According to HSE06, a neutral Mo-on-Se antisite (site 3 of 4) in a sheet of WMo3Se4Te4 (72-atom cell) has a total spin moment ms of the cell of 2 Bohr magnetons and a largest local magnetic moment (spin contribution) of 2.002 Bohr magnetons. According to vdW-DF2, a vanadium atom occupying a Zn lattice site (site 3 of 8) in zinc monosulfide in No. 156 (1 in 24) has a total spin moment ms of the cell of 2.991 Bohr magnetons and a largest local magnetic moment (spin contribution) of 2.373 Bohr magnetons. At the r2SCAN level, Ru substituting for Bi in Bi2Si3O9 in P63/m (1 in 4) shows a total spin moment ms of the cell of 1 Bohr magnetons and a largest local magnetic moment (spin contribution) of 0.663 Bohr magnetons. At the r2SCAN level, neutral V_Zn in ZnHg2O3 in No. 36 (36-atom cell) (remark: doubtful: the moment doesn't fit the electron count, so bands are partly filled on this k-mesh) shows a total spin moment ms of the cell of 0.831 Bohr magnetons and a largest local magnetic moment (spin contribution) of 0.193 Bohr magnetons. At the r2SCAN level, neutral Ge_Br (5-fold site) in Ba4GeBr4 in No. 12 (27-atom cell) (remark: doubtful: the moment doesn't fit the electron count, so bands are partly filled on this k-mesh) shows a total spin moment ms of the cell of 2 Bohr magnetons and a largest local magnetic moment (spin contribution) of 0.952 Bohr magnetons. At the r²SCAN+rVV10 level, As_Se (site 2 of 6) in Cd2MgSe3 in No. 8 (1 in 12) (remark: doubtful: the moment doesn't fit the electron count, so bands are partly filled on this k-mesh) shows a total spin moment ms of the cell of 0.778 Bohr magnetons and a largest local magnetic moment (spin contribution) of 0.279 Bohr magnetons. At the rMS-RPBEl level, Se_O (site 6 of 8) in GaV3O8 in No. 1 (1 in 24) shows a total spin moment ms of the cell of 6.001 Bohr magnetons. At the SOGGA11 level, B_P in CuPN2 in No. 122 (1 in 8) shows a total spin moment ms of the cell of 2 Bohr magnetons and a largest local magnetic moment (spin contribution) of 0.229 Bohr magnetons. At the r2SCAN level, Cu_Zn in Zn2HgMgSe4 in No. 121 (1 in 8) (remark: doubtful) shows a total spin moment ms of the cell of 0.393 Bohr magnetons and a largest local magnetic moment (spin contribution) of 0.145 Bohr magnetons. At the LDA+U level, neutral V_F (next to 1 Ni) in a sheet of Bi2NiF8 (33-atom cell) shows a total spin moment ms of the cell of 5 Bohr magnetons and a largest local magnetic moment (spin contribution) of 1.753 Bohr magnetons. According to r²SCAN+D3(BJ)-ATM, Ag_Cd in CdPt3O6 in No. 65 (1 in 4) (remark: doubtful: the moment doesn't fit the electron count, so bands are partly filled on this k-mesh) has a total spin moment ms of the cell of 0.555 Bohr magnetons and a largest local magnetic moment (spin contribution) of 0.196 Bohr magnetons. At the PBEsol level, W_Ta in tantalum dioxide fluoride in No. 46 (1 in 8) (remark: doubtful: the moment doesn't fit the electron count, so bands are partly filled on this k-mesh) shows a total spin moment ms of the cell of 0.606 Bohr magnetons and a largest local magnetic moment (spin contribution) of 0.111 Bohr magnetons. According to r2SCAN, Gd_Ta in orthorhombic lanthanum orthotantalate (1 in 4) has a total spin moment ms of the cell of 7 Bohr magnetons and a largest local magnetic moment (spin contribution) of 6.746 Bohr magnetons. According to r2SCAN, a neutral P vacancy (site 2 of 4) in InGa6P4As3 in Cm (42-atom cell) (remark: doubtful: the moment doesn't fit the electron count, so bands are partly filled on this k-mesh) has a total spin moment ms of the cell of 0.875 Bohr magnetons and a largest local magnetic moment (spin contribution) of 0.099 Bohr magnetons. According to PBEsol, Cr_Li (3-fold site) in dilithium oxide in No. 62 (1 in 32) has a total spin moment ms of the cell of 5 Bohr magnetons and a largest local magnetic moment (spin contribution) of 3.518 Bohr magnetons. According to PBEsol, neutral V_Zn (site 1 of 4) in Zn4HgMg3Te8 in No. 156 (48-atom cell) (remark: doubtful: the moment doesn't fit the electron count, so bands are partly filled on this k-mesh) has a total spin moment ms of the cell of 1.332 Bohr magnetons and a largest local magnetic moment (spin contribution) of 0.152 Bohr magnetons.